Computed values

- (001) CaPtSi surface (P213, no. 198), 12.6 Å thick film: rMS-RPBEl work function 3.60 eV
- (110) MgTiZn2 surface (Fm-3m, no. 225), 6.7 Å thick film: HSE06 work function 4.41 eV
- (001) GeNbPt surface (Pnma, no. 62), 3.7 Å thick film: r2SCAN+SOC work function 4.25 eV
- (001) GePtYb surface (Pnma, no. 62), 14.9 Å thick film: PBEsol work function 3.03 eV
- (110) Cu2MoNi surface (P4mm, no. 99), 7.3 Å thick film: MS-PBEl work function 4.30 eV
- (110) AlCoIrPt surface (P4mm, no. 99), 7.8 Å thick film: r2SCAN work function 4.87 eV
- Nb3Ru, film, in (010) orientation,, roughly 9 Å in thickness, corresponding to a {110} face of the cubic parent: PBEsol work function 4.52 eV
- (010) Mo2RhTa3 surface (Cmmm, no. 65), 20.1 Å thick film: mBEEF work function 4.78 eV
- La3Ir, (100) film, about 11 Å thick: HSE12s work function 2.93 eV
- Hf4Se, film, in (100) orientation,, thickness of about 8 Å, with substitution of the outermost Hf by Ti: r2SCAN work function 3.22 eV
- (100) Nb7Ti surface (I4/mmm, no. 139), 9.2 Å thick film: PBEsol work function 4.63 eV
- Hf3Te2 (I4/mmm, no. 139), atomically thin sheet, layer number N = 1: r2SCAN+D3(BJ) work function 4.02 eV